We ran rev-vdW-DF2 on substitutional P at a top-layer Si site of the Si/Ti-terminated TiSi(210) surface (in the b < c < a setting) and found that its height of P relative to the top atomic plane of the clean surface is -0.10 Å, its distance of P from the ideal lattice position is 0.10 Å, its minimum P–Si interatomic distance is 2.39 Å, its minimum P–Ti interatomic distance is 2.49 Å, its net charge on phosphorus (Bader partitioning) is -1.42 e and its maximal displacement magnitude among host atoms is 0.05 Å. We ran rev-vdW-DF2 on interstitial P in the Pd(111) subsurface (areal phosphorus concentration 1.7 nm⁻², lowest-energy configuration with the atom in the first 2.15 Å below the surface) and found that its height of P relative to the top atomic plane of the clean surface is -0.70 Å, its minimum P–Pd interatomic distance is 2.17 Å and its net charge on phosphorus (Bader partitioning) is 0.66 e. We ran rev-vdW-DF2 on P in a subsurface interstice of the Mo/Si-terminated tetragonal MoSi₂(110) slab (1.9 P nm⁻², minimum-energy site for 2.15 Å ≤ depth ≤ 4.3 Å) (remark: metastable, as a structure with a displaced host atom lies over 1 eV lower) and found that its height of P relative to the top atomic plane of the clean surface is -3.34 Å, its minimum P–Si interatomic distance is 2.13 Å, its minimum P–Mo interatomic distance is 2.19 Å and its net charge on phosphorus (Bader partitioning) is -1.29 e.